First-principles data

rhombohedral LaYAsSe (space group R3m) / r²SCAN+rVV10 / average Bader volume of La 22.9 Å³ / average Bader volume of Y 16.0 Å³ / average Bader volume of As 33.5 Å³ / average Bader volume of Se 33.0 Å³
monoclinic Li2UZr2S6 (space group C2/m) / r2SCAN / average Bader volume of Li 3.8 Å³ / average Bader volume of U 19.8 Å³ / average Bader volume of Zr 13.1 Å³ / average Bader volume of S 29.0 Å³
orthorhombic La2Zn2In (space group Cmmm) / r2SCAN / average Bader volume of La 25.1 Å³ / average Bader volume of Zn 22.6 Å³ / average Bader volume of In 34.0 Å³
monoclinic Sr6Ca2Mn3Fe5O24 (space group P2) / r²SCAN+U / average Bader volume of Sr 14.7 Å³ / average Bader volume of Ca 11.7 Å³ / average Bader volume of Mn 6.6 Å³ / average Bader volume of Fe 6.6 Å³ / average Bader volume of O 11.7 Å³